Pb2Ge2Se3Te3 [Cm], on the lattice of Pb2Si2Se3Te3 / rVV10 / mean distance to the nearest neighbour: 2.746 Å / mean distance from the Ge site to its 5 nearest neighbours: 2.730 Å
monoclinic Co$_{4}$NiSi$_{10}$ [C2/m], -3.6% uniaxial strain along [010], other dimensions held / DFT (PBE) / mean distance to the nearest neighbour: 2.282 Å / shortest distance from Ni to its first shell of neighbours: 2.301 Å / longest distance from Ni to its first shell of neighbours: 2.339 Å